tetragonal Rh4ZrY3 [P4/mmm], neutral zirconium vacancy (V_Zr), 32-atom supercell, referenced to the pure elements; DFT-PBEsol; formation energy: 3.40 eV
tetragonal PdCo2Ti2 [P4/mbm]; EAM (force field); V/N: 14.9 Å3/atom
tetragonal strontium hafnium oxide, ruthenium atom occupying a strontium lattice site (Ru_Sr), sublattice concentration 1/6; DFT-HSE06; calculated maximum bandgap in the neighbourhood of the Fermi energy: 1.792 eV; calculated ε(lowest unoccupied) − ε(highest occupied): 1.792 eV; total spin magnetic moment of the cell: 4 μB; highest spin magnetic moment among all atomic sites: 3.392 μB [expt.: undoped SrHfO3 (cubic perovskite, Pm-3m): band gap = 6.1 eV]
rhombohedral Al6InP4As3 [R3m], neutral hydrogen interstitial (H_i), 42-atom supercell, referenced to the pure elements; DFT-r2SCAN; formation energy: 1.99 eV
monoclinic Pb8S5SeTe2 [P2/m], neutral selenium-on-lead antisite defect (Se_Pb) (next to 4 S and 2 Te), 32-atom supercell, referenced to the pure elements; r²SCAN+rVV10; formation energy: 2.07 eV
cubic MnK2H6 [Fm-3m], (110)-oriented surface, thickness t = 8.6 Å; DFT-r2SCAN; calculated band gap Eg: 3.08 eV
Ca4Au3Sb [I4/mmm]; r²SCAN+D3(BJ)-ATM+SOC; DOS within ~0.4 eV of EF: 0.402 states/eV per atom
Ga7NP2As4 [P1], neutral Ga vacancy (site 3 of 7), 28-atom cell, from the pure elements; DFT-HSE06 (remark: doubtful: it includes the strain energy of another functional's geometry); formation energy: 4.17 eV
Sc5Ru4Au [P4/mmm], (101) surface, 9.4 Å film; PET-OMat-S (machine-learned potential); specific surface energy: 1.89 J m-2
rhombohedral RhIr2RuLa6 [R3], neutral iridium vacancy (V_Ir) (next to 6 La and 1 Rh), supercell size: 30 atoms; DFT-r2SCAN; DOS within ~0.4 eV of EF: 0.598 states/eV per atom
monoclinic SnGe7Si4 [Pm]; WC (remark: doubtful: it includes the strain energy of another functional's geometry); formation energy from the elements: 0.05 eV atom⁻¹
monoclinic SnWS2Se2 [Cm], freestanding sheet, 3-layer stack; rVV10; calculated band gap Eg: 0.00 eV
tetragonal Ti4TaC5 [I4/m], neutral carbon vacancy (V_C) (next to 1 Ta and 5 Ti), 30-atom supercell, referenced to the pure elements; r²SCAN+rVV10; formation energy: 0.96 eV
trigonal PdZrAs [P31m], aluminum atom occupying an arsenic lattice site (Al_As) (next to 3 Pd and 6 Zr), sublattice concentration 1/9; DFT-HSE06 (remark: doubtful: the average over energy may be far from the value at the Fermi level itself, and can even change the other way); DOS within ~0.4 eV of EF: 0.490 states/eV per atom
tetragonal RuNiBaGe2 [I-4m2], iron atom occupying a ruthenium lattice site (Fe_Ru), sublattice concentration 1/5; MACE-MPA-0 (machine-learned potential); substitution energy E_sub: 0.65 eV
NiAs-type NbS [P63/mmc], N substituting for S, 1 in 18; r²SCAN+SOC; substitution energy E_sub: 0.89 eV